DFT results

Calculations on F incorporated on the C sublattice in niobium gallium carbide MAX phase (1 in 8) with HISS yield a density of states within about 0.4 eV of the Fermi energy of 0.281 states/eV per atom.
With r²SCAN+rVV10, we obtain for P incorporated on the O sublattice in CoO$_2$Pt (R-3m, rhombohedral) (1 in 14) a density of states within about 0.4 eV of the Fermi energy of 0.348 states/eV per atom.
Calculations on PtSc$_6$Se$_5$ (C2/m, monoclinic) with GGA-PBEsol yield a density of states within about 0.4 eV of the Fermi energy of 0.477 states/eV per atom, an arithmetic mean of the Voigt and Reuss shear moduli of 48.94 GPa, a Hill Young's modulus E$_H$ of 122.8 GPa, a Poisson's ratio (Hill) of 0.254, an isotropic aggregate V$_P$ of 4.974 km/s and a polycrystalline shear wave velocity of 2.855 km/s.
Calculations on Mo substituting for V in Nb6VAl (Pm-3) (1 in 4) with r²SCAN+rVV10 yield a density of states within about 0.4 eV of the Fermi energy of 0.938 states/eV per atom.
Calculations on Ta substituting for Sc (next to 3 N) in Sc8CN3 (R-3m) (1 in 16) with GGA-PBEsol yield a density of states within about 0.4 eV of the Fermi energy of 0.665 states/eV per atom.
With DFT-LDA, we obtain for HfMn$_4$P$_2$ (P4$_2$/mnm, tetragonal) a density of states within about 0.4 eV of the Fermi energy of 0.919 states/eV per atom.
Calculations on a neutral Ti vacancy (11-fold site) in Ti6ZnTe2 (P-62m) (27-atom cell) with HSE yield a density of states within about 0.4 eV of the Fermi energy of 0.419 states/eV per atom.
With r²SCAN, we obtain for Fe incorporated on the Nb sublattice (site 2 of 2) in a sheet of Mo$_3$Nb$_2$Se$_{10}$ (1 in 4) a density of states within about 0.4 eV of the Fermi energy of 0.141 states/eV per atom, a spin polarisation near the Fermi level of -7.21 %, a total spin magnetic moment of the cell of 1 μ_B and a maximum site-projected spin moment of 0.732 μ_B.